Computed values

| crystal | symmetry | case | functional | result |
|---|---|---|---|---|
| NiIr3Si2 | P-4m2 | (113) surface, no spin | r²SCAN | workfunction 5.1 eV |
| monoclinic K5Pt2H2S4O12Cl4F | Cm | - | r²SCAN | D_calc 3.21 g/cm^3; cohesive energy 3.88 eV/atom |